r2SCAN shifted to the HSE06 gap run on AlPuF₆ (aluminum plutonium fluoride) (Fm3̄m) finished: n(0) = 1.39, high-frequency dielectric constant = 1.94, refractive index at a wavelength of 589 nm = 1.40, Abbe number (νd) = 81, direct optical absorption onset E_onset at 1 μm⁻¹ = 4.30 eV, theoretical optical absorption onset relative to Eg = 0.28 eV
r2SCAN shifted to the HSE06 gap run on Li₂AgC₂O₆ (P1̄) finished: n(0) = 1.88, high-frequency dielectric constant = 3.54, refractive index at a wavelength of 589 nm = 2.11, birefringence Δn at long wavelengths = 0.543, birefringence at 589 nm = 0.875, direct optical absorption onset E_onset at 1 μm⁻¹ = 2.21 eV
r2SCAN+rVV10 shifted to the HSE06 gap run on NaAsTe₂ (C2) finished: n(0) = 3.52, high-frequency dielectric constant = 12.4, refractive index at a wavelength of 589 nm = 4.54, birefringence Δn at long wavelengths = 0.990, birefringence at 589 nm = 2.582, direct optical absorption onset E_onset at 1 μm⁻¹ = 1.29 eV
r2SCAN shifted to the HSE06 gap + SOC run on Al₆Ca₄PoO₁₂ (I4̄3m) finished: n(0) = 1.76, high-frequency dielectric constant = 3.09, refractive index at a wavelength of 589 nm = 1.82, Abbe number (νd) = 16, direct optical absorption onset E_onset at 1 μm⁻¹ = 3.20 eV, theoretical optical absorption onset relative to Eg = 0.03 eV
r2SCAN+rVV10 shifted to the HSE06 gap run on Tl₂HfSe₃ (thallium hafnium selenide) (P2₁/m) finished: n(0) = 3.06, high-frequency dielectric constant = 9.38, refractive index at a wavelength of 589 nm = 3.60, birefringence Δn at long wavelengths = 0.108, birefringence at 589 nm = 0.318, direct optical absorption onset E_onset at 1 μm⁻¹ = 1.64 eV
r2SCAN+rVV10 shifted to the HSE06 gap run on Na₂PtTe₂ (sodium platinum telluride) (Cmc2₁) finished: n(0) = 2.87, high-frequency dielectric constant = 8.22, refractive index at a wavelength of 589 nm = 3.77, birefringence Δn at long wavelengths = 0.741, birefringence at 589 nm = 1.391, direct optical absorption onset E_onset at 1 μm⁻¹ = 2.06 eV
r2SCAN+rVV10 shifted to the HSE06 gap run on Fr2CuAsBr6 (Fm-3m) finished: n(0) = 2.61, high-frequency dielectric constant = 6.81, refractive index at a wavelength of 589 nm = 3.27, direct optical absorption onset E_onset at 1 μm⁻¹ = 2.34 eV, theoretical optical absorption onset relative to Eg = 1.32 eV, direct optical absorption onset E_onset at 10 μm⁻¹ = 2.40 eV
r2SCAN+rVV10 shifted to the HSE06 gap run on Br3Cl (P-1) finished: n(0) = 2.21, high-frequency dielectric constant = 4.90, refractive index at a wavelength of 589 nm = 2.39, birefringence Δn at long wavelengths = 0.901, birefringence at 589 nm = 1.123, Abbe number (νd) = 8.4
r2SCAN+rVV10 shifted to the HSE06 gap run on BeGeSb₂ (I4̄2d) finished: n(0) = 3.64, high-frequency dielectric constant = 13.2, refractive index at a wavelength of 589 nm = 4.57, birefringence Δn at long wavelengths = 0.077, birefringence at 589 nm = 0.444, direct optical absorption onset E_onset at 1 μm⁻¹ = 1.70 eV
r2SCAN shifted to the HSE06 gap run on NaSn2(PO4)3 (R-3) finished: n(0) = 1.60, high-frequency dielectric constant = 2.57, refractive index at a wavelength of 589 nm = 1.62, birefringence Δn at long wavelengths = 0.008, birefringence at 589 nm = 0.007, Abbe number (νd) = 67
r2SCAN shifted to the HSE06 gap run on Cd₂ZnPuO₆ (cadmium zinc plutonium oxide) (R3) finished: n(0) = 2.26, high-frequency dielectric constant = 5.10, refractive index at a wavelength of 589 nm = 2.37, birefringence Δn at long wavelengths = 0.066, birefringence at 589 nm = 0.090, direct optical absorption onset E_onset at 1 μm⁻¹ = 2.60 eV
r2SCAN+rVV10 shifted to the HSE06 gap run on LaCrTe₃ (lanthanum chromium telluride) (Pnma) finished: n(0) = 4.30, high-frequency dielectric constant = 18.5, refractive index at a wavelength of 589 nm = 3.67, birefringence Δn at long wavelengths = 0.443, birefringence at 589 nm = 0.231, direct optical absorption onset E_onset at 1 μm⁻¹ = 0.39 eV